formula; system; theory; remark; s-orbital spin population in the atom's PAW sphere [electrons]; on-site p spin magnetisation within the PAW radius [electrons]
InGaZnO4 with an amorphous structure; "O atom (neighbours Ga at 1.85 Å (which has 3 O), Zn at 2.01 Å (4 O), Zn at 2.04 Å (4 O), Zn at 2.12 Å (5 O); 3.21 Å from the defect) at an O vacancy (charge +1; the missing O was bonded to 2 In, 1 Ga and 1 Zn; nearest metals Ga at 1.7 Å, In at 2.4 Å, Zn at 2.6 Å, In at 2.8 Å and Zn at 3.2 Å)"; r2SCAN; "a learned potential made the glass; this form is never the stable one in HSE06"; 0.005; 0.044